First-principles data

formula	symmetry	theory	product of resistivity and electron mean free path along the least favourable axis [×10⁻¹⁶ Ω m²]
Ba-Y-Ni-Ga compound BaY$_{2}$Ni$_{4}$Ga$_{2}$	C2/m	r²SCAN	29.2